Simulation summary

solid C7H16BN (SMILES [BH3-][N+]12CCC(CC1)CC2), molecular crystal structure, sp. gr. P213, primitive cell containing 4 f.u. / r2SCAN+rVV10//rev-vdW-DF2 (remark: the same calculation in rev-vdW-DF2 missed its lab check on differences between like compounds) / static sublimation energy (no vibrations) 96.2 kJ/mol / sublimation enthalpy at 298 K 91.0 kJ/mol
InGaAs2, recoiling As atom, CuAu-ordered zinc blende structure, bonded to 2 Ga and 2 In, 144-atom cell at 0 K, kicked along [1 -0.47 -0.69], 56° from pointing at a bonded neighbour, on a line that passes 1.2 Å from the In atom 4.8 Å ahead, one trajectory after a recoil of 13.1 eV / RPBE on r2SCAN geometries (remark: not checked against measurements) / potential energy over the perfect crystal's (at the trajectory's highest frame) 9.24 eV
a-InGaZnO (In:Ga:Zn = 10:1:1), O atom (bonded to 4 In; 2.50 Å from the defect) at an O vacancy (charge +2; the missing O was bonded to 4 In; nearest metals In at 2.1 Å, In at 2.2 Å, In at 2.5 Å, In at 2.7 Å and In at 3.0 Å) / LAK on r2SCAN geometries (remark: such values missed their lab check; a learned potential made the glass; includes a lasting rearrangement of the glass) / quadrupole coupling C_Q of ¹⁷O -0.86 MHz
amorphous Ga-Zn-O with Ga:Zn = 5:1, O atom (bonded to 2 Ga and 2 Zn; 2.60 Å from the defect) at an O vacancy with one H 3.9 Å away (charge +1; as H on metal; the missing O was bonded to 3 Ga; the metals nearest to the vacant site are Ga at 1.8 Å, Ga at 2.1 Å, Ga at 2.4 Å, Ga at 2.9 Å and Ga at 3.2 Å) / HSE06 on r2SCAN geometries (remark: such values missed their lab check; a learned potential made the glass) / quadrupole coupling C_Q of ¹⁷O -3.63 MHz
anatase TiO2 in I41/amd, vanadium (V, which isn't a vacancy) on Ti's site, charge 0, spin 1/2, about Cs symmetry, nucleus: V with 6 O at 1.77 to 2.08 Å, part of the defect and with the most spin / r2SCAN on HSE06 geometries (remark: transition-metal guests' couplings missed their lab check; the orbital term is left out, and may be large) / isotropic ⁵¹V hyperfine coupling a -103 MHz / axial ⁵¹V hyperfine coupling b (A∥ = a + 2b) -100 MHz
near-interface V_Al in a pseudomorphic Al₀.₂₅Ga₀.₇₅N/GaN(0001) heterostructure, 1.0 Å into Al₀.₂₅Ga₀.₇₅N from interface 2, N-face GaN (0001̄) / Al₀.₂₅Ga₀.₇₅N, 4-fold N coordination / HISS (remark: one site in one model; the same calculation in HSE06 missed its lab check) / transition level above valence band of GaN (0/-1) 1.61 eV / transition level above valence band of GaN (-1/-2) 2.21 eV / transition level above valence band of GaN (-2/-3) 2.64 eV
monoclinic hafnia in P2₁/c, Ba incorporated on the Hf sublattice (BaHf), charge -1, spin 1/2, about C1 symmetry, nucleus: Ba with 8 O at 2.38 to 3.27 Å, part of the defect, 4.43 Å from the atom with the most spin / PBEsol on HSE06 geometries (remark: this charge is never the stable one) / quadrupole coupling eQVzz/h of ¹³⁷Ba -117 MHz / net spin on the atom (in its Voronoi cell) 0.027 electrons
HCl adsorbed on Ru(0001) with an Cl precoverage of 5.9 nm⁻², A = 1.02 nm² / rev-vdW-DF2 / shortest bond from adsorbate Cl to surface Ru 2.52 Å / Cl-H bond length within the adsorbate 1.33 Å
Sigma 5 (210)[001] symmetric tilt GB in fcc iridium, uniaxial tension normal to the boundary at 0 K, in-plane lattice fixed, 30-site bicrystal, narrowest width 3.9 Å, boundary spacing 13 Å, 450 eV plane-wave cutoff, strain relative to the clean bicrystal's length / r2SCAN (remark: not fully relaxed) / radius of the largest void, to the nearest nucleus (at 21% strain) 3.1 Å / largest lateral slip between neighbouring atoms (at 21% strain) 2.3 Å
amorphous In-Zn-O with In:Zn = 2:1, In atom (bonded to 6 O; 3.80 Å from the defect) at an O vacancy holding one H (charge -1; as H on metal; the missing O was bonded to 2 In and 1 Zn; nearest metals In at 1.4 Å, In at 2.0 Å, Zn at 3.1 Å, Zn at 3.2 Å and In at 3.7 Å) / LAK on r2SCAN geometries (remark: such values missed their lab check, which had only other elements; a learned potential made the glass; metals trap two of the electrons, and in HSE06 such forms are almost never as stable as charge +1; includes a lasting rearrangement of the glass) / quadrupole coupling C_Q of ¹¹⁵In 206 MHz
the gas-phase oxidative addition RhCl3 + PH3 → RhH(PH2)Cl3 / transition-state theory with Eckart tunneling on PBE0-D3(BJ)//ωB97X-D3(BJ) (remark: the same calculation in ωB97M-V missed its lab check on rates; a ground state's spin is unsure; spin-contaminated; a lower saddle may exist; overstated, as the saddle lies below the reactants; may be far slower at low pressure; the pair may be trapped as a complex) / log10 of the rate constant in cm³ molecule⁻¹ s⁻¹ (100 °C, high-pressure limit) -9.4 / log10 of the rate constant in cm³ molecule⁻¹ s⁻¹ (200 °C, high-pressure limit) -9.7 / log10 of the rate constant in cm³ molecule⁻¹ s⁻¹ (300 °C, high-pressure limit) -10.2 / log10 of the rate constant in cm³ molecule⁻¹ s⁻¹ (400 °C, high-pressure limit) -10.5
Zn diffusion along the Σ9 (114)[11̄0] STGB in bcc Mo / PBEsol (remark: the same calculation in r2SCAN missed its lab check) / migration barrier of the pair of substitutional Zn and a vacancy on Mo sites (along [1-10]) 1.11 eV / migration barrier of the pair of substitutional Zn and a vacancy on Mo sites (along [22-1]) 1.58 eV / migration barrier of the Zn interstitial or interstitialcy (along [1-10]) 0.99 eV / migration barrier of the Zn interstitial or interstitialcy (along [22-1]) 1.89 eV
layered hexagonal (held flat) AlN with In on 4.17% of the cation sites and Gd on 4.17% of the cation sites, stress-free, one quasi-random Al44In2Gd2N48 cell / HSE06 on r2SCAN+rVV10 geometries (remark: this method missed its lab check; 4f levels left out) / calculated band gap (counting any defect levels) 4.0 eV
amorphous In-Ga-O with In:Ga = 1:5, In atom (bonded to 5 O and 1 H; to 5 O without the defect; 2.34 Å from the defect) at interstitial H (charge -1; as H on metal; nearest metals Ga at 1.6 Å, In at 2.3 Å, Ga at 3.0 Å, In at 3.1 Å and Ga at 3.2 Å) / LAK on r2SCAN geometries (remark: such values missed their lab check, which had only other elements; a learned potential made the glass; usually not the lowest form at this charge) / quadrupole coupling C_Q of ¹¹⁵In 128 MHz
the first intermediate in the aqueous cleavage of the Zn-O bond of Zn(OH)(H2O)2-OZn(OH)(H2O)2 (a cluster model of an oxide of In, Ga, Zn or Sn, such as IGZO or ITO) by HF2⁻, 3 further explicit waters, etchant at 1 mol/L, a path on which the metal first binds the new group; at this point: with the bond whole and a new group other than water on the metal / ωB97M-V/SMD//B3LYP-D4 / Zn-O Wiberg bond order (bond to the leaving group) 0.17 / intrinsic atomic orbital charge on the central Zn 1.55 e / intrinsic atomic orbital charge on the leaving O -1.18 e / Zn-F Wiberg bond order (new bond) 0.15
orthorhombic Hf₀.₅Zr₀.₅O₂ slab between the (111) surfaces of two TiN electrodes, with a further 5.6 O atoms per square nanometre, added Cl atom (bonded to 3 Ti at 2.35 to 2.63 Å and 2 Hf at 2.42 to 2.56 Å; 1.5 Å into the orthorhombic Hf0.5Zr0.5O2 from the electrode's outer plane that the polarization points towards) at Cl on O's site (1.5 Å into the orthorhombic Hf0.5Zr0.5O2 from the electrode's outer plane that the polarization points towards) in a stack / r2SCAN (remark: one small model of the interface; the oxide has a head-to-head domain wall) / Bader charge of Cl (ground state) -0.83 e / gain of electrons on the atom with a core hole (in the bands within about 1 eV of the Fermi level) 0.07